Simulation summary

Ag2BeSiTe4 [I-4, tetragonal], (001) surface, a half layer of AgBe termination above 2 Te, from the bulk band edges / r2SCAN+rVV10 / ionisation energy 5.46 eV
Li3As (trilithium arsenide) [P6_3/mmc, hexagonal], (0001) surface, Li termination above LiAs, from the bulk band edges / r²SCAN / ionisation energy 3.08 eV
Ca2MnO4 (dicalcium manganate) [I4/mmm, tetragonal], (100) surface, Ca2MnO4 termination above Ca2MnO4, from the bulk band edges / HSE06 / ionisation energy 5.92 eV
ZnTe [F-43m], (100) surface, ending in half a plane of Zn over Te, from the bulk band edges / HSE06 / ionisation energy 5.40 eV [experiment: ZnTe (F-43m): ionisation energy 5.79 eV]
Li2BeF4 [R-3], (21-31) surface, ending in Li over Li and 3 F, from the bulk band edges / r²SCAN / ionisation energy 9.16 eV
O7P2VZn [P2_1/c, monoclinic], (010) surface, Zn termination above V, from the bulk band edges / r2SCAN+U / ionisation energy 4.30 eV
F2Fe2OSe2Sr2 [I4/mmm, tetragonal], (001) surface, a half layer of Se termination above Fe2O, from the bulk band edges / HSE06 / ionisation energy 6.96 eV
Ba2S4V [P2_1/m, monoclinic], (10-1) surface, Ba termination above S, from the bulk band edges / r2SCAN+rVV10 / ionisation energy 2.98 eV